FrOsF6 (R-3m, rhombohedral); r²SCAN (remark: doubtful: two programs disagree under PBEsol); electron band mass 5.91 mₑ
In4BiSb3S12 (Pm); GGA-PBEsol; electron band mass 0.39 mₑ
BaPdTe (F-43m); r²SCAN; electron band mass 0.13 mₑ
GaNbO4 (P2_12_12, orthorhombic); r²SCAN; electron band mass 1.09 mₑ
Y2Ag2Te3Se (Cm, monoclinic); r²SCAN; electron band mass 0.71 mₑ
SrAs2Se4 (P1, triclinic); optB88-vdW; electron band mass 0.32 mₑ
CdHgZn3Te5 (R3m, rhombohedral); GGA-PBEsol; electron band mass 0.04 mₑ
KTlPb2Br6 (R3, rhombohedral); r²SCAN; electron band mass 0.83 mₑ
NaMgSb (F-43m, cubic); GGA-PBEsol; electron band mass 0.09 mₑ
Cs2CaH2F2 (I4/mmm); HSE; electron band mass 0.59 mₑ
B12AsP (R3m, rhombohedral); LDA; electron band mass 0.36 mₑ
CdZn3Se2STe (Cm, monoclinic); vdW-DF3-opt1; electron band mass 0.08 mₑ
Cd2Sn2SSe3 (P3m1, trigonal); rMS-RPBEl; electron band mass 0.69 mₑ
TiSiO4 (Pmc2_1, orthorhombic); r²SCAN; electron band mass 1.84 mₑ
Mg3Mn3Se4Te2 (P3m1, trigonal); r2SCAN+rVV10 (remark: not the ground state); electron band mass 4.00 mₑ
Ag2AcScSe4 (P2/m, monoclinic); HSE; electron band mass 0.53 mₑ